According to r2SCAN+rVV10, SbAsP2 (Cm) has a c_V(298 K) of 0.349 kJ/(kg K).

At the r2SCAN and r2SCAN+rVV10 level, CuC3N3H4Cl (P-1) shows a highest longitudinal-optic (LO) polar mode frequency of 3260 1/cm.